zincblende aluminum antimonide, B_Sb, charge -2, no free-carrier scattering, 1e20 defects/cm³; HSE06 (partly with r²SCAN force constants) + T-matrix and Boltzmann transport (remark: the same calculation in r2SCAN missed its lab check on dopants that give free carriers; the defect's scattering is probably a little low); suppression of the phonon thermal conductivity at 300 K: 59 %; excess thermal resistivity at 300 K: 21 m K/kW
3C-silicon carbide, Au_Si, neutral, 3 unpaired electrons, 1e20 defects/cm³; HSE06 (partly with r²SCAN force constants) + T-matrix and Boltzmann transport (remark: the same calculation in r2SCAN missed its lab check; leaves out scattering by the defect's spin or reorientation; from a small supercell, whose images affect the defect strongly); suppression of the phonon thermal conductivity at 300 K: 67 %; excess thermal resistivity at 300 K: 3.8 m K/kW
B3 aluminum arsenide, Ti_Al, charge +1, no free-carrier scattering, 1e20 defects/cm³; HSE06 (partly with r²SCAN force constants) + T-matrix and Boltzmann transport (remark: the same calculation in r2SCAN missed its lab check on dopants that give free carriers; the defect's scattering is probably a little low); suppression of the phonon thermal conductivity at 300 K: 56 %; excess thermal resistivity at 300 K: 13 m K/kW
wurtzite BeO (P63mc), C on Be's site, charge +2, no free-carrier scattering, 1e20 defects/cm³, averaged over directions; HSE06 (partly with r²SCAN force constants) + T-matrix and Boltzmann transport (remark: the same calculation in r2SCAN missed its lab check on dopants that give free carriers; the defect's scattering is probably a little low); suppression of the phonon thermal conductivity at 300 K: 51 %; excess thermal resistivity at 300 K: 2.7 m K/kW
zincblende indium arsenide, Si_As, charge -1, no free-carrier scattering, 1e20 defects/cm³; r²SCAN + T-matrix and Boltzmann transport (remark: this method missed its lab check on dopants that give free carriers; the defect's scattering is probably a little low; the host's gap nearly or wholly closes in this functional); suppression of the phonon thermal conductivity at 300 K: 14 %; excess thermal resistivity at 300 K: 6.9 m K/kW
diamond cubic silicon (Fd-3m), Nb_Si, charge -1, 2 unpaired electrons, no free-carrier scattering, 1e20 defects/cm³; PBEsol (partly with r²SCAN force constants) + T-matrix and Boltzmann transport (remark: the same calculation in r2SCAN missed its lab check on dopants that give free carriers; leaves out scattering by the defect's spin or reorientation; from a small supercell, whose images affect the defect strongly); suppression of the phonon thermal conductivity at 300 K: 58 %; excess thermal resistivity at 300 K: 10 m K/kW
wurtzite aluminum nitride, C_N, neutral, 1 unpaired electron, 1e20 defects/cm³, averaged over directions; PBEsol (partly with r²SCAN force constants) + T-matrix and Boltzmann transport (remark: the same calculation in r2SCAN missed its lab check; leaves out scattering by the defect's spin or reorientation; from a small supercell, whose images affect the defect strongly; rough, as a distortion around the defect is nearly unstable; the force constants are rough; sensitive to a small gap between the defect's levels); suppression of the phonon thermal conductivity at 300 K: 68 %; excess thermal resistivity at 300 K: 6.9 m K/kW
magnesium oxide (MgO) (Fm-3m), S_O, neutral, 1e20 defects/cm³; PBEsol (partly with r²SCAN force constants) + T-matrix and Boltzmann transport (remark: the same calculation in r2SCAN missed its lab check); suppression of the phonon thermal conductivity at 300 K: 22 %; excess thermal resistivity at 300 K: 5.3 m K/kW
indium gallium zinc oxide (ZnInGaO4) (R3m), Ge_Ga, ordered model, charge +1, no free-carrier scattering, 1e20 defects/cm³, averaged over directions; r²SCAN + T-matrix and Boltzmann transport (remark: this method missed its lab check on dopants that give free carriers; the defect's scattering is probably a little low; the real, disordered material conducts heat much less well; probably a little high, from the phonon mesh); suppression of the phonon thermal conductivity at 300 K: 2.0 %; excess thermal resistivity at 300 K: 0.81 m K/kW
zincblende Ge0.5Si0.5, Na_i, ordered model, charge +1, no free-carrier scattering, 1e20 defects/cm³; PBEsol (partly with r²SCAN force constants) + T-matrix and Boltzmann transport (remark: the same calculation in r2SCAN missed its lab check on dopants that give free carriers; the real, disordered material conducts heat much less well); suppression of the phonon thermal conductivity at 300 K: 32 %; excess thermal resistivity at 300 K: 4.3 m K/kW
carbon (C) (Fd-3m), Mg_C, charge -2, no free-carrier scattering, 1e20 defects/cm³; HSE06 (partly with r²SCAN force constants) + T-matrix and Boltzmann transport (remark: the same calculation in r2SCAN missed its lab check on dopants that give free carriers; from a small supercell, whose images affect the defect strongly); suppression of the phonon thermal conductivity at 300 K: 72 %; excess thermal resistivity at 300 K: 0.98 m K/kW
zincblende gallium phosphide, As_Ga, charge +2, no free-carrier scattering, 1e20 defects/cm³; r²SCAN + T-matrix and Boltzmann transport (remark: this method missed its lab check on dopants that give free carriers; the defect's scattering is probably a little low); suppression of the phonon thermal conductivity at 300 K: 22 %; excess thermal resistivity at 300 K: 2.8 m K/kW
diamond-cubic germanium (Fd-3m), F_i, charge -1, no free-carrier scattering, 1e20 defects/cm³; r²SCAN + T-matrix and Boltzmann transport (remark: this method missed its lab check on dopants that give free carriers); suppression of the phonon thermal conductivity at 300 K: 18 %; excess thermal resistivity at 300 K: 3.7 m K/kW
α-alumina, P_Al, neutral, 1e20 defects/cm³, averaged over directions; r²SCAN + T-matrix and Boltzmann transport (remark: this method missed its lab check); suppression of the phonon thermal conductivity at 300 K: 20 %; excess thermal resistivity at 300 K: 6.3 m K/kW
B4 zinc oxide, Bi_Zn, charge +1, no free-carrier scattering, 1e20 defects/cm³, averaged over directions; HSE06 (partly with r²SCAN force constants) + T-matrix and Boltzmann transport (remark: the same calculation in r2SCAN missed its lab check on dopants that give free carriers; the defect's scattering is probably a little low); suppression of the phonon thermal conductivity at 300 K: 55 %; excess thermal resistivity at 300 K: 22 m K/kW
alpha-gallium oxide, Zn_Ga, charge -1, no free-carrier scattering, 1e20 defects/cm³, averaged over directions; PBEsol (partly with r²SCAN force constants) + T-matrix and Boltzmann transport (remark: the same calculation in r2SCAN missed its lab check on dopants that give free carriers; the defect's scattering is probably a little low); suppression of the phonon thermal conductivity at 300 K: 2.6 %; excess thermal resistivity at 300 K: 1.7 m K/kW
c-boron phosphide, In_B, neutral, 1e20 defects/cm³; PBEsol (partly with r²SCAN force constants) + T-matrix and Boltzmann transport (remark: the same calculation in r2SCAN missed its lab check; from a small supercell, whose images affect the defect strongly); suppression of the phonon thermal conductivity at 300 K: 72 %; excess thermal resistivity at 300 K: 5.2 m K/kW
zinc-blende InP (F-43m), Sn on P's site, charge -1, no free-carrier scattering, 1e20 defects/cm³; r²SCAN + T-matrix and Boltzmann transport (remark: this method missed its lab check on dopants that give free carriers; the defect's scattering is probably a little low); suppression of the phonon thermal conductivity at 300 K: 61 %; excess thermal resistivity at 300 K: 24 m K/kW
monoclinic HfO2 (P21/c), Na on Hf's site, charge -3, no free-carrier scattering, 1e20 defects/cm³, averaged over directions; r²SCAN + T-matrix and Boltzmann transport (remark: this method missed its lab check on dopants that give free carriers; the defect's scattering is probably a little low; the host's anharmonic force constants fit less well than usual); suppression of the phonon thermal conductivity at 300 K: 21 %; excess thermal resistivity at 300 K: 20 m K/kW
beta-Si3N4 (P63/m), La on Si's site, charge -1, La relaxed off the site, like an interstitial beside a vacancy, no free-carrier scattering, 1e20 defects/cm³, averaged over directions; PBEsol (partly with r²SCAN force constants) + T-matrix and Boltzmann transport (remark: the same calculation in r2SCAN missed its lab check on dopants that give free carriers; the defect's scattering is probably a little low; this method makes the pure crystal's conductivity far too high; a defect's relative effect may be much too large); suppression of the phonon thermal conductivity at 300 K: 71 %
monoclinic zirconia, Sn_Zr, neutral, 1e20 defects/cm³, averaged over directions; r²SCAN + T-matrix and Boltzmann transport (remark: this method missed its lab check; the host's anharmonic force constants fit less well than usual); suppression of the phonon thermal conductivity at 300 K: 8.6 %; excess thermal resistivity at 300 K: 8.7 m K/kW
wurtzite GaN (P63mc), vacancy on N's site, charge +1, no free-carrier scattering, 1e20 defects/cm³, averaged over directions; HSE06 (partly with r²SCAN force constants) + T-matrix and Boltzmann transport (remark: the same calculation in r2SCAN missed its lab check on dopants that give free carriers; the defect's scattering is probably a little low; a lower structure may have been missed; this charge state may not be the stable one); suppression of the phonon thermal conductivity at 300 K: 59 %; excess thermal resistivity at 300 K: 6.0 m K/kW
zinc-blende GaAs (F-43m), interstitial Mg, charge +2, no free-carrier scattering, 1e20 defects/cm³; HSE06 (partly with r²SCAN force constants) + T-matrix and Boltzmann transport (remark: the same calculation in r2SCAN missed its lab check on dopants that give free carriers; the defect's scattering is probably a little low); suppression of the phonon thermal conductivity at 300 K: 30 %; excess thermal resistivity at 300 K: 9.4 m K/kW
zincblende gallium antimonide, Mg_Ga, charge -1, no free-carrier scattering, 1e20 defects/cm³; r²SCAN + T-matrix and Boltzmann transport (remark: this method missed its lab check on dopants that give free carriers; the defect's scattering is probably a little low); suppression of the phonon thermal conductivity at 300 K: 38 %; excess thermal resistivity at 300 K: 17 m K/kW
cubic aluminum phosphide, C_Al, charge +1, no free-carrier scattering, 1e20 defects/cm³; PBEsol (partly with r²SCAN force constants) + T-matrix and Boltzmann transport (remark: the same calculation in r2SCAN missed its lab check on dopants that give free carriers; the defect's scattering is probably a little low); suppression of the phonon thermal conductivity at 300 K: 34 %; excess thermal resistivity at 300 K: 6.4 m K/kW
c-boron nitride, W_B, neutral, 1 unpaired electron, 1e20 defects/cm³; PBEsol (partly with r²SCAN force constants) + T-matrix and Boltzmann transport (remark: the same calculation in r2SCAN missed its lab check; leaves out scattering by the defect's spin or reorientation; from a small supercell, whose images affect the defect strongly; the force constants are rough; sensitive to a small gap between the defect's levels); suppression of the phonon thermal conductivity at 300 K: 70 %; excess thermal resistivity at 300 K: 2.6 m K/kW